## Fr<sub>2</sub>KInCl<sub>6</sub> (#225)
DFT (r2SCAN) results
median optical excitation energy: 10.44 eV

## Sr<sub>2</sub>GaTaO<sub>6</sub> (#87)
DFT-PBEsol results
static ε<sub>r</sub>: 27.1
expt.: Sr2GaTaO6 (phase not stated): static permittivity = 27 (ceramic, microwave frequency)

## Zr<sub>7</sub>Mo (#123)
DFT-PBEsol results
volume per atom: 20.9 Å³/atom

## La<sub>2</sub>S<sub>2</sub>HF (#40)
DFT (r2SCAN) results
harmonic mean of the directional hole effective masses: 1.220 mₑ
ΔE vs. P-6m2 order: 0.337 meV atom⁻¹

## InAl<sub>5</sub>P<sub>2</sub>As<sub>4</sub> (#156), P = 0.5 GPa
hybrid DFT (HSE06) results
calculated bandgap energy: 1.33 eV

## FeCo4Pt8 (C2/m), at 8 GPa
DFT-PBEsol results
volume per atom: 13.2 Å³/atom

## CsScO2 (R-3m)
DFT-PBEsol results
ΔH<sub>f</sub>: -2.66 eV atom⁻¹

## Hf<sub>2</sub>TiSe<sub>4</sub>Te<sub>2</sub> (#12)
HSE06+D3(BJ) results
remark: doubtful: it includes the strain energy of another functional's geometry
ΔH<sub>f</sub>: -1.23 eV atom⁻¹

## HfVAg (#129)
DFT (r2SCAN) results
density: 10.80 g/cc
mean nearest-neighbour distance: 2.766 Å
lattice constant a: 3.266 Å
mean bond length between the V site and its 14 nearest neighbours: 2.955 Å

## Ga4NAs3 (Pmm2)
DFT (r2SCAN) results
density of states N(E) averaged over approximately E<sub>F</sub> ± 0.2 eV: 0.019 states/eV per atom

## Ta<sub>3</sub>Hf<sub>2</sub>W<sub>3</sub> (#71)
DFT (r2SCAN) results
ΔH<sub>f</sub>: 0.05 eV atom⁻¹

## double perovskite Ba<sub>2</sub>YNbO<sub>6</sub>, +1% [111] uniaxial strain
MACE-MPA-0+D3(BJ) (machine-learned potential) results
energy difference ΔE with respect to the unstrained lattice: 0.756 meV atom⁻¹
uniaxial tensile stress (negative in compression): 1.558 GPa